First-principles data

HfAg8 in No. 139 by PBEsol -> calculated energy gap 0.00 eV
(11-20) SrAuAs surface in No. 194, 8.9 Å thick layer by HSE06 -> calculated lowest direct band-gap energy E_dir 0.919 eV
Pt10NiPd in No. 8 by PBEsol -> mean separation ⟨d⟩ between nickel and its 12 closest neighbors 2.732 Å, mean separation ⟨d⟩ between palladium and its 12 closest neighbors 2.747 Å
La2AsTe in No. 166 by optB88-vdW (remark: doubtful: it includes the strain energy of another functional's geometry) -> ΔH_f -1.69 eV per atom